First-principles data

Crystal	Theory	Theoretical density [g/cm^3]	Decomposition energy (negative if stable) [meV atom⁻¹]	Crystal binding energy relative to isolated atoms [eV per atom]	expt.
beta-BBO (barium borate)	r2SCAN	3.83	8	6.58	density = 3.751 g/cm³ (single crystal, X-ray density, X-ray diffraction)